Computed values

HSE06 on r²SCAN+rVV10 geometries gives polar Pca2₁ HfO₂ containing Ca on 3.12% of cation sites together with compensating O-site vacancies on 1.56% of O sites (clamped to the polar phase's (111) plane at +2% biaxial strain, in its own lowest orientation, one quasi-random Hf31CaO63 cell) (remark: not checked against measurements) a total energy relative to the ferroelectric orthorhombic (Pca2_1) film of 0.0 meV per formula unit.
PBEsol gives magnesium-doped tetragonal ZrO₂ (space group P42/nmc) with Mg on 3.12% of its cation sites and compensating vacancies on 1.56% of its O sites (clamped to the polar phase's (001) plane at 0% biaxial strain, in its own lowest orientation, one quasi-random Zr31MgO63 cell) (remark: the same calculation in r2SCAN+rVV10 missed its lab check) a total energy relative to the ferroelectric orthorhombic (Pca2_1) film of 23.0 meV per formula unit.
RPA@r²SCAN on r²SCAN+rVV10 geometries gives P21/c-HfO₂ (clamped to the polar phase's (001) plane at +1% biaxial strain, in its own lowest orientation) (remark: not checked against measurements) a total energy relative to the ferroelectric orthorhombic (Pca2_1) film of -42.7 meV per formula unit.
r2SCAN gives Ce-doped monoclinic HfO₂ (P21/c) with 6.25% of cation sites substituted (clamped to the polar phase's (111) plane at +3% biaxial strain, in its own lowest orientation, one quasi-random Hf30Ce2O64 cell) (remark: not checked against measurements) a total energy relative to the ferroelectric orthorhombic (Pca2_1) film of -46.5 meV per formula unit.
r2SCAN predicts that aluminum-doped tetragonal Hf₀.₅Zr₀.₅O₂ (space group P42/nmc) with Al on 6.25% of its cation sites and compensating vacancies on 1.56% of its O sites (clamped to the polar phase's (111) plane at +1% biaxial strain, in its own lowest orientation, one quasi-random Hf15Zr15Al2O63 cell) (remark: the same calculation in r2SCAN+rVV10 missed its lab check; the tetragonal cell is distorted, and is tetragonal only on average) has a total energy relative to the ferroelectric orthorhombic (Pca2_1) film of 15.4 meV per formula unit.
PBEsol gives Ti-doped monoclinic ZrO₂ (P21/c) with 6.25% of cation sites substituted (clamped to the polar phase's (111) plane at -1% biaxial strain, in its own lowest orientation, one quasi-random Zr30Ti2O64 cell) (remark: not checked against measurements; the monoclinic phase is strongly distorted) a total energy relative to the ferroelectric orthorhombic (Pca2_1) film of 6.2 meV per formula unit.
LDA gives Ti-doped monoclinic Hf₀.₅Zr₀.₅O₂ (P21/c) with 6.25% of cation sites substituted (clamped to the polar phase's (001) plane at -2% biaxial strain, in its own lowest orientation, one quasi-random Hf15Zr15Ti2O64 cell) (remark: not checked against measurements) a total energy relative to the ferroelectric orthorhombic (Pca2_1) film of -39.2 meV per formula unit.
HSE06 on r²SCAN+rVV10 geometries gives polar Pca2₁ Hf₀.₅Zr₀.₅O₂ containing Y on 6.25% of cation sites together with compensating O-site vacancies on 1.56% of O sites (clamped to the polar phase's (111) plane at +3% biaxial strain, in its own lowest orientation, one quasi-random Hf15Zr15Y2O63 cell) (remark: not checked against measurements) a total energy relative to the ferroelectric orthorhombic (Pca2_1) film of 0.0 meV per formula unit.
r2SCAN gives monoclinic HfO₂, space group P21/c, doped with magnesium (3.12% of cation sites) and containing 1.56% compensating oxygen vacancies (clamped to the polar phase's (111) plane at +3% biaxial strain, in its own lowest orientation, one quasi-random Hf31MgO63 cell) (remark: not checked against measurements) a total energy relative to the ferroelectric orthorhombic (Pca2_1) film of -54.5 meV per formula unit.
LDA gives Sr-substituted Pbca ZrO₂ (antipolar orthorhombic), Sr/(all cations) = 3.12%, compensating O vacancy site fraction = 1.56% (clamped to the polar phase's (001) plane at 0% biaxial strain, in its own lowest orientation, one quasi-random Zr31SrO63 cell) (remark: not checked against measurements) a total energy relative to the ferroelectric orthorhombic (Pca2_1) film of -11.1 meV per formula unit.
LDA predicts that Al-substituted Pbca ZrO₂ (antipolar orthorhombic), Al/(all cations) = 6.25%, compensating O vacancy site fraction = 1.56% (clamped to the polar phase's (001) plane at -3% biaxial strain, in its own lowest orientation, one quasi-random Zr30Al2O63 cell) (remark: not checked against measurements) has a total energy relative to the ferroelectric orthorhombic (Pca2_1) film of -61.1 meV per formula unit.
LDA predicts that monoclinic HfO₂, space group P21/c, doped with strontium (3.12% of cation sites) and containing 1.56% compensating oxygen vacancies (clamped to the polar phase's (111) plane at -1% biaxial strain, in its own lowest orientation, one quasi-random Hf31SrO63 cell) (remark: not checked against measurements; the monoclinic phase is strongly distorted) has a total energy relative to the ferroelectric orthorhombic (Pca2_1) film of 48.8 meV per formula unit.